Crystal  Symmetry  Functional  Elastic Debye temperature [K]  experiment
ordered Mg0.5Hg0.5S  P-4m2, No. 115  PBE+D3  198.4  -
zinc blende cadmium selenide  -  PET-OMAD-S (machine-learned potential)  178.2  CdSe (P63mc): Debye temperature 180 K